Li2PbZn3Cl12 in P-31m
functional: rev-vdW-DF2
magnetic moment per atom: 0.00 Bohr magnetons per atom

W2CS2 in P63/mmc
functional: DFT (r2SCAN)
magnetic moment per atom: 0.00 Bohr magnetons per atom

Na2RuZnH6 in Fm-3m
functional: DFT (r2SCAN)
magnetic moment per atom: 0.00 Bohr magnetons per atom

Cu2ZrBr6 in R-3
functional: vdW-DF-cx
magnetic moment per atom: 0.00 Bohr magnetons per atom

CsNi5InSe2 in P4/mmm
functional: DFT-PBE
magnetic moment per atom: 0.00 Bohr magnetons per atom

Pr4PtP3 in Pm-3m
functional: DFT (r2SCAN)
remark: 4f moments left out
magnetic moment per atom: 0.00 Bohr magnetons per atom

Ba3Mo4Ru2P6 in I4/mmm
functional: DFT-PBE
magnetic moment per atom: 0.00 Bohr magnetons per atom

LuNiIn in P-62m
functional: DFT (r2SCAN)
magnetic moment per atom: 0.00 Bohr magnetons per atom

HfPSe in Pnma
functional: DFT (r2SCAN)
magnetic moment per atom: 0.00 Bohr magnetons per atom

CuCrO4 in I-4
functional: r2SCAN+U
remark: the magnetic order is undecided
magnetic moment per atom: 0.17 Bohr magnetons per atom

Sr2Sb in I4/mmm
functional: DFT (r2SCAN)
magnetic moment per atom: 0.00 Bohr magnetons per atom

BaPaF7 in P21/m
functional: DFT (r2SCAN)
magnetic moment per atom: 0.00 Bohr magnetons per atom

LuTeBr in P21/m
functional: r2SCAN+D4
magnetic moment per atom: 0.00 Bohr magnetons per atom

BaNiSn3 in I4mm
functional: r2SCAN+rVV10
magnetic moment per atom: 0.00 Bohr magnetons per atom

ThTeF2 in P4/nmm
functional: r2SCAN+D4
magnetic moment per atom: 0.00 Bohr magnetons per atom

La2Al4H in P-4m2
functional: DFT (r2SCAN)
magnetic moment per atom: 0.12 Bohr magnetons per atom

Na2Pb2O3 in I213
functional: DFT (r2SCAN)
magnetic moment per atom: 0.00 Bohr magnetons per atom

sinoite (Si2ON2)
functional: hybrid DFT (HSE06)
magnetic moment per atom: 0.00 Bohr magnetons per atom

UO2F2 in R-3m
functional: r2SCAN+rVV10
magnetic moment per atom: 0.00 Bohr magnetons per atom

Li2Ca4O5 in P-3m1
functional: DFT (r2SCAN)
magnetic moment per atom: 0.00 Bohr magnetons per atom

Pd2ZrSn in Fm-3m
functional: DFT (r2SCAN)
magnetic moment per atom: 0.00 Bohr magnetons per atom

La2SmAl6 in P6/mmm
functional: DFT (r2SCAN)
remark: 4f moments left out
magnetic moment per atom: 0.00 Bohr magnetons per atom

NaBa2IO6 in Fm-3m
functional: r2SCAN+rVV10
magnetic moment per atom: 0.00 Bohr magnetons per atom

NaLiB2C2 in P-3m1
functional: DFT (r2SCAN)
magnetic moment per atom: 0.00 Bohr magnetons per atom